Calculated properties

We ran rev-vdW-DF2 on the band of the antisymmetric Mo-Cl stretch of Cl bonded to Mo (one mode per cell) at the reacting site after the step O-H* + (O)2MoCl3* → (O)3MoCl2* + HCl (earlier: MoCl5 binds at O-H and loses Cl as HCl, then the grafted group loses Cl as HCl to another O-H) on a-SiO2 terminated by OH at an areal density of 4.1 nm⁻² (1.5 nm² cell) (remark: such values missed their lab check in r2SCAN+rVV10; one small patch, and a learned potential made the glass; the product may have lower forms; less sure, as it couples to atoms that were held) and found that its ω_harm is 396 1/cm.